Computed values

[RPBE ΔSCF on r2SCAN+rVV10 geometries] Ru(0001)-(2×2) with 0.25 ML of O in hcp sites, C atom (in C2H5; bonded to 2 H and C, and to 2 Ru of the surface) of the adsorbed product of the step ZnEt2 → ZnEt* + Et*, surface concentration Γ = 0.99 nm⁻² (remark: its lab check passed, but had no case like this; the product may have lower forms): carbon 1s electron binding energy below the Fermi level after calibration against a single experimental peak = 283.86 eV
[PBEsol ΔSCF on r2SCAN+rVV10 geometries] beta-Si3N4 (0001) (clean surface), C atom (in C3H9Si; bonded to 3 H and Si; C-Si 1.87 Å) of the adsorbed product of the step SiMe3(NMe2) → SiMe3* + NMe2*, surface concentration Γ = 0.67 nm⁻² (remark: its lab check passed, but had no case like this; the surface is metastable, as it has a lower form; the product may have lower forms): C 1s binding energy (referenced to the vacuum level of the adsorbate-free surface, calibrated to one measured line) = 289.82 eV
[HSE06 ΔSCF on r2SCAN+rVV10 geometries] SiO2 (amorphous, dried, strained and exposed Si, free OH: 1.4/nm²), C atom (bonded to 3 H and Al; one of 2 alike) of intact adsorbed AlMe3, surface concentration Γ = 0.69 nm⁻² (remark: its lab check passed, but had no case like this; one small patch, and a learned potential made the glass; the surface is metastable, as it has a lower form; partly dissociated, with a bond stretched by over 18%; at best metastable, as a reacted form is lower): C 1s binding energy (referenced to the vacuum level of the adsorbate-free surface, calibrated to one measured line) = 289.72 eV
[PBEsol ΔSCF on r2SCAN+rVV10 geometries] Mo(110)-(2×1) with 0.5 ML of O in threefold hollow sites, C atom (in C6H6, which has no bond to the surface; bonded to H and 2 C; one of 6 alike) of reacted Mo(C6H6)2 (split into C6H6Mo (on Mo and O) and C6H6 (with no bond to the surface)), surface concentration Γ = 0.89 nm⁻² (remark: its lab check passed, but had no case like this; other products may be lower; a charge-transfer final state, so the main line may lie higher): carbon 1s electron binding energy below the Fermi level after calibration against a single experimental peak = 284.43 eV